Calculated properties

When W substituting for Nb in Cs2AgNbSe4 (Fddd) (1 in 4) is calculated with r²SCAN, the calculated largest eigenvalue gap in the neighborhood of the Fermi level is 1.492 eV and the calculated occupied-unoccupied gap is 0.263 eV.